First-principles data

Formula & Space group & Method & Result \\
\hline
potassium borohydride & P4_2/nmc, No. 137 & r²SCAN & K0 16 GPa \\
indium selenoiodide & P3m1, No. 156 & r²SCAN+rVV10 & occupied I 5p band centre relative to the VBM -1.73 eV \\
Zn2KCs3F9 & P-3m1, No. 164 & r²SCAN & formation energy from the elements -2.68 eV atom⁻¹ \\
C13H9FN4O4 & P-1, No. 2 & r²SCAN+rVV10 & cell volume per atom 9.7 Å3/atom \\